Formula	Space group	System	Functional	Remark	Result
ordered In0.25Ga0.75N	Amm2	(010)-plane biaxial strain: -1%	GFN1-xTB (tight binding)	-	energy relative to the unstrained cell 1.495 meV/atom; mean in-plane stress, positive in tension -1.785 GPa
Nb3VC2	P3m1	-	HSE06+D3(BJ)	-	calculated band gap 0.00 eV
Al4Te2SeS	P3m1	-	PET-OMat-S+D3(BJ) (machine-learned potential)	-	volume 26.6 Å³ per atom
Zn6S3SeTe2	P3m1	-	PW91	doubtful: it includes the strain energy of another functional's geometry	energy of formation -0.63 eV per atom